{"compound": "the reaction NHNH* → NHN* + H* on Ru(10-11)", "method": "optB88-vdW//rev-vdW-DF2", "remark": "the same calculation in rev-vdW-DF2 missed its lab check", "barrier height from the adsorbed reactant to the transition state [eV]": 1.04, "apparent activation barrier, referenced to the gas-phase reactant [eV]": -2.28}
{"compound": "gaseous TaBr5", "system": "name: tantalum pentabromide", "method": "binary-encounter-Bethe (BEB) theory on Hartree-Fock orbitals with an ωB97M-V threshold", "remark": "not checked against measurements; Hartree-Fock's electronic state may differ from DFT's", "total electron impact ionisation cross-section at 100 eV [Å²]": 21.3, "total electron impact ionisation cross-section at 200 eV [Å²]": 16.1, "total electron impact ionisation cross-section at 500 eV [Å²]": 9.09, "total electron impact ionisation cross-section at 1000 eV [Å²]": 5.43}
{"compound": "clean C54-TiSi2(001) surface", "system": "MoF6 adsorbed, in-plane cell area 1.57 nm²", "method": "transition-state theory on rev-vdW-DF2//r²SCAN+rVV10", "remark": "not checked against measurements; a lower, reacted state exists; includes a rearrangement of the surface; the adsorbed molecule has a nearly broken bond; the slab has a lower form", "E_a(molecular desorption, 250 °C) in the Arrhenius rate law [eV]": 3.63, "base-10 logarithm of the rate constant for desorption of the intact molecule in s⁻¹ at 150 °C": -25.4, "base-10 logarithm of the rate constant for desorption of the intact molecule in s⁻¹ at 250 °C": -17.1, "base-10 logarithm of the rate constant for desorption of the intact molecule in s⁻¹ at 350 °C": -11.5, "base-10 logarithm of the rate constant for desorption of the intact molecule in s⁻¹ at 450 °C": -7.4}
{"compound": "an adlayer of IrCp on Ir(211)", "system": "1.09 nm² cell", "method": "optB88-vdW//rev-vdW-DF2", "remark": "not checked against measurements; at best metastable in rev-vdW-DF2; a forced packing, past saturation", "integral formation energy per adsorbate at 4.6 nm⁻², Ir(s)/CH4(g)/H2(g) references [eV]": 5.24}
{"compound": "amorphous SiBCN with 8 at.% H (Si28B24N54C8H10 model)", "system": "reaction B-C + NH3 → B-NH2 + H-C of one molecule with one B-C bond, for cleavage of one typical 1.62 Å bond between the attacked B center with 2 N and 1 C ligands and a leaving C shared by 3 B and 1 Si at 104, 113 and 133 degrees to that bond", "method": "r²SCAN on r²SCAN+rVV10 geometries", "remark": "barely checked against measurements; the glass is a bond-switching model; this glass's gap and easiest reactions may be those of defects; probably about 0.2 eV too low, to judge by coupled cluster on molecules", "E_TS (vs. free gas + empty glass) [eV]": 2.32}
{"compound": "α-cristobalite SiO2(101) surface with 4.9 single silanol groups per nm²", "system": "I atom (bonded to Ti; one of 4 alike) of intact adsorbed TiI4, adsorbed at an areal density of 0.61/nm²", "method": "r²SCAN on r²SCAN+rVV10 geometries", "ground-state QTAIM charge of I [e]": -0.39, "Q_Bader of I (final state, incl. core-hole charge) [e]": 0.15, "increase in the adsorbate's Bader electron population with the core hole (an overestimate of the charge transfer)": 0.08, "spread of the I 3d5/2 initial-state shifts across like atoms (highest minus lowest) [eV]": 0.17}
{"compound": "SrPtIn2", "space_group": "Cmcm", "system": "r2SCAN structure, axes a < c < b", "method": "PBEsol + Boltzmann transport with a constant mean free path", "remark": "not checked against measurements", "orbital contribution to the transverse MR ratio (3-axis avg., B·λ = 100 T·nm) [%]": 1.7, "orbital contribution to the transverse MR ratio (3-axis avg., B·λ = 1000 T·nm) [%]": 47, "three-axis-averaged longitudinal orbital magnetoresistance at Bλ = 100 T·nm [%]": 0.57, "three-axis-averaged longitudinal orbital magnetoresistance at Bλ = 1000 T·nm [%]": 14}
{"compound": "gaseous GaCl(OiPr)", "system": "name: chloro(isopropoxo)gallium", "method": "B2GP-PLYP-D3(BJ)//ωB97X-D3(BJ)", "remark": "not checked against measurements", "vertical IP [eV]": 8.41, "vertical electron affinity [eV]": 1.85, "adiabatic EA [eV]": 2.67, "vertical photodetachment energy of the anion [eV]": 3.29}
{"compound": "a-In–Ga–Zn–O with cation ratio In:Ga:Zn = 1:2:1", "system": "Zn atom (bonded to 4 O; 3.80 Å from the defect) at an O vacancy holding two H (charge +2; as one H on metal and a hydroxyl; the missing O was bonded to 1 In, 2 Ga and 1 Zn; nearest metals Ga at 1.7 Å, Ga at 2.2 Å, In at 2.4 Å, Zn at 2.5 Å and Zn at 3.6 Å)", "method": "LAK on r²SCAN geometries", "remark": "such values missed their lab check; a learned potential made the glass; the sign means little, as η is near 1", "C_Q (e²qQ/h) of ⁶⁷Zn [MHz]": 16.8}
{"compound": "amorphous CaMgSi2O6", "system": "reaction Si-O + H2O → Si-OH + H-O of one molecule with one Si-O bond, at one 1.59 Å bond picked as typical, with the attacked Si bonded to 4 O, and the leaving O to 1 Si and 2 Ca at angles of 129° and 130° to the bond", "method": "rev-vdW-DF2 on r²SCAN+rVV10 geometries", "remark": "barely checked against measurements; a learned potential made the glass; other bonds change too; probably about 0.2 eV too low, to judge by coupled cluster on molecules; the search is unsure in glasses with a metal; the highest of 2 saddles; includes the molecule's move from another atom, where it may react more easily; the attacked bond doesn't fully break; a higher saddle may lie on the way", "activation energy E_a from the lowest-energy pre-reaction state at the bond [eV]": 1.70}
{"compound": "Ge(110) surface covered with adsorbed hydrogen", "system": "reaction Si3H8(g) + H* → SiH3* + Si2H6(g) (exchange with a surface group; the two bonds swap partners) at a surface Ge atom, in-plane supercell area 1.36 nm²", "method": "r²SCAN+rVV10", "ZPE shift of the forward reaction barrier, from the adsorbed state [eV]": -0.03, "ZPE contribution to the saddle-point energy relative to the separated reactants [eV]": -0.01, "ZPE correction to the adsorption energy of the unreacted adsorbed state [eV]": 0.03, "ZPE correction to the reaction energy, separated reactants → separated products [eV]": 0.01}
{"compound": "the gas-phase reaction Al(vinyl)Cl2 → AlHCl2 + C2H2", "method": "r²SCAN-D4//PBE0-D3(BJ)", "remark": "not checked against measurements; the saddle lies below the separated products", "enthalpy of activation at 298 K (one step) [kJ/mol]": 197.4}